r2SCAN-D4/SMD//B3LYP-D4 gives H3PO4-mediated Si–N bond cleavage in the Si(NH2)3-N(SiH3)2 cluster model of SiN_x in water (associative pathway, 3 additional explicit waters, etchant concentration 1 mol/L) (remark: this method missed its lab check) a Gibbs energy of the reactant complex relative to the separated reactants (25 °C) of -10.1 kJ/mol, a Gibbs energy of the first transition state relative to the separated reactants (Si-O forms, 25 °C) of 5.2 kJ/mol, a Gibbs energy of the first intermediate relative to the separated reactants (adduct, 25 °C) of -27.3 kJ/mol, a Gibbs energy of the second transition state relative to the separated reactants (2 H transfers, 25 °C) of -23.4 kJ/mol, a Gibbs energy of the second intermediate relative to the separated reactants (adduct, 25 °C) of -72.6 kJ/mol and a Gibbs energy of the third transition state relative to the separated reactants (2 H transfers, 25 °C) of -44.2 kJ/mol.
RPBE//rev-vdW-DF2 gives the reaction Ni(CH2CHCH2)(Cp)* → Ni(cyclo[CCHCHCHCH])(CH2CHCH2)* + H* on Ni-terminated δ-Ni2Si(100) (axes b < a < c) (remark: close to its periodic image, so may depend on the cell's size; the barrier may be too low, as DFT didn't follow the whole path) an activation barrier from the adsorbed reactant of 1.56 eV and an energy of the transition state relative to the gas-phase reactant of 0.26 eV.
HSE06 gives Al on Hf's site next to interstitial H in monoclinic HfO2 (P21/c) (net spin 1 μB at charge +1 and 0 μB at charge 0) (remark: the same atoms are lower as another defect) a mass-weighted displacement ΔQ between the charge states (+1/0) of 2.95 amu^½ Å and a largest displacement of an atom between the charge states (+1/0) of 0.17 Å.
PBE0-D3(BJ) on r2SCAN+rVV10 geometries gives the reaction Si-O + H2O → Si-OH + H-O of one molecule with one Si-O bond in Si32P4O74 supercell representing PSG with Si/P = 8 (attack on the Si of an SiO4 unit at one 1.62 Å bond chosen for a low saddle point, leaving O shared by 2 Si with a bridging angle of 132°) (remark: not checked against measurements; the glass is a bond-switching model) an energy of the molecule beside the bond before it reacts (relative to the free gas and the empty glass) of -0.56 eV.
ωB97M-V//ωB97X-D3(BJ) predicts that the gas-phase dissociative electron attachment e⁻ + CrF3 → CrF2 + F⁻ (remark: not checked against measurements) has a thermochemical threshold energy at 0 K of 1.24 eV.
PBE0-D3(BJ)/SMD//B3LYP-D4 with no outer waters gives the aqueous equilibrium [GaCl5]²⁻ + Cl⁻ ⇌ [GaCl6]³⁻ (remark: the same calculation in ωB97M-V/SMD missed its lab check; the method's mean absolute error on like measurements is 8.8 log units) a log10 of the binding constant at 25 °C of -10.4.
DD-PBE0 on r2SCAN geometries gives an extra Bi atom in organosilicate glass (SiCOH) with two methyl groups to three Si (Fermi level at mid-gap) (remark: not checked against measurements; the glass is a bond-switching model) a most stable charge state of 0.00 e.
PBE0-D3(BJ)//ωB97X-D3(BJ) gives the gas-phase dissociative ionization e⁻ + SnH3Cl → SnH3⁺ + Cl + 2 e⁻ (remark: not checked against measurements) a thermochemical threshold energy at 0 K of 11.55 eV.
a collision-limit estimate on ωB97M(2)//PBE0-D3(BJ) gives the gas-phase reaction BiH2(OMe) → BiH2 + OMe (remark: not checked against measurements) a log10 of an upper bound on the high-pressure rate constant in s⁻¹ (200 °C) of -7.7, a log10 of an upper bound on the high-pressure rate constant in s⁻¹ (300 °C) of -3.2 and a log10 of an upper bound on the high-pressure rate constant in s⁻¹ (400 °C) of -0.1.
r2SCAN+rVV10 predicts that adsorbed HNCO on alpha-cristobalite SiO2(101), 4.9 single SiOH/nm² (0.61 intact molecules per nm²) (remark: at best metastable, as a reacted form is lower in r2SCAN+rVV10) has a net Bader charge on the adsorbate of -0.01 e and a vacuum level shift on adsorption of 0.05 eV.
ωB97X-D3(BJ) predicts that gaseous HfMeCl3⁻ (doublet, anion of: trichloro(methyl)hafnium) has a Hirshfeld charge on the Hf atom of 0.36 e, a Hirshfeld charge on the methyl ligand of -0.33 e, a Hirshfeld charge on each Cl atom of -0.36 e, a Hirshfeld spin population on the Hf atom of 0.84, a Hirshfeld spin population on the methyl ligand of 0.04 and a Hirshfeld spin population on each Cl atom of 0.04.
HSE06 gives a vacancy of Al next to a vacancy of O in theta-Al2O3 (C2/m) (charge +2, spin 3/2, on the Al site with 4 O at a mean 1.77 Å and the O site with 3 Al at a mean 1.83 Å, about Cs symmetry, nucleus: O with 3 Al at 1.80 to 1.94 Å, 2.98 Å from the atom with the most spin, mean of 2 alike) (remark: the ground state is unsure) an isotropic ¹⁷O hyperfine coupling a of -14.0 MHz, an axial ¹⁷O hyperfine coupling b (A∥ = a + 2b) of -27.4 MHz, a quadrupole coupling eQVzz/h of ¹⁷O of -7.18 MHz, a field-gradient asymmetry η of 0.40, a net spin on the atom (in its Voronoi cell) of 0.502 electrons and a net s spin on the atom (in its PAW sphere) of 0.009 electrons.
PBEsol on HSE06 geometries gives Fe_Si in sinoite (disilicon dinitride oxide) (charge 0, spin 2, about C1 symmetry, nucleus: Si with 1 O at 1.61 Å and 3 N at 1.72 to 1.73 Å, 3.01 Å from the atom with the most spin) a net spin on the atom (in its Voronoi cell) of 0.019 electrons.
r2SCAN ΔSCF predicts that an O atom (bonded to 4 Hf at 2.06 to 2.57 Å; 4.3 Å into the monoclinic HfO2(010) from the electrode's outer plane) in a stack of W(110)/m-HfO2(010)/W(110) stack with 5.6 extra O atoms per nm² (remark: atoms' shifts narrowly missed their lab check; one small model of the interface; the shift's zero is unsure by a few tenths of an eV) has a core-level O 1s binding-energy shift (relative to the mean line 3 to 5.5 Å from the metal in the monoclinic HfO2(010)) of 0.02 eV.
ωB97X-D3(BJ) gives gaseous ZnCl(OiPr)⁻ (doublet, anion of: chloro(isopropoxo)zinc) a Hirshfeld charge on the Zn atom of 0.06 e, a Hirshfeld charge on the Cl atom of -0.50 e, a Hirshfeld charge on the isopropoxo ligand of -0.56 e, a Hirshfeld spin population on the Zn atom of 0.84, a Hirshfeld spin population on the Cl atom of 0.09 and a Hirshfeld spin population on the isopropoxo ligand of 0.07.
LAK ΔSCF on r2SCAN geometries gives a Hf atom (bonded to 5 O at 2.00 to 2.28 Å and 1 N at 2.12 Å; bonded to the added N; 2.9 Å into the amorphous HfO2 from the electrode's outer plane) at interstitial N (2.1 Å into the amorphous HfO2 from the electrode's outer plane) in a stack of amorphous HfO2 and amorphous SiO2 between TiN(001) electrodes with 1.7 more O per nm² (remark: atoms' shifts narrowly missed their lab check; one small model of the interface; includes a wider rearrangement of the stack; without the defect, a final state screened by an electron from the metal, up to 1 eV under the poorly screened one; the frozen core made Hf's shifts 21% too large in test molecules) a core-level Hf 4f binding-energy shift (relative to the same atom without the defect) of -0.16 eV.